DFT results

[HSE06] C on Si's site with added F near the interface of nitrided SiO2 on the polar faces of 4H-SiC, 5.8 Å from interface 1 into the 4H-SiC, Si-face (0001) 4H-SiC in contact with nitrided SiO2 (remark: one site in one model; this method missed its lab check): Fermi contact term of the C-13 hyperfine interaction on the highest-spin-density atom, charge state 0 = 95.9 MHz
[HSE06] interstitial C defect in the near-interface region of an Al2O3/4H-SiC(0001) stack, 4.4 Å deep in a-Al2O3 on C-face 4H-SiC (000-1), interface 2, bonded to 1 Al and 2 O in charge state +2, to 3 Al and 1 O in charge state -2 (remark: one site in one model; this method missed its lab check): Fermi contact term of the C-13 hyperfine interaction on the highest-spin-density atom, charge state -1 = 63.7 MHz
[HSE06] C_O + F near the interface of amorphous SiO2 on amorphous InGaZnO4, within non-crystalline InGaZnO4, 1.7 Å from interface no. 1 (remark: one site in one model; this method missed its lab check): Fermi contact term of the C-13 hyperfine interaction on the highest-spin-density atom, charge state +2 = 110.3 MHz